Simulation summary

Cu3MoAs2 (P-4m2) by r2SCAN+rVV10 -> theoretical electronic band gap 0.00 eV
LaAu2Ag2 (I4/mmm, No. 139) by SOGGA -> electronic density of states near the Fermi level (within about 0.2 eV) 0.410 states/eV per atom
α-cadmium diphosphide by r²SCAN -> θ_D from elastic constants 315.6 K
Bi2OS2 (P4/nmm, No. 129) by PET-MAD-S 1.6+D3(BJ) (machine-learned potential) (remark: without LO-TO splitting) -> ω_max(Γ) 475 cm-1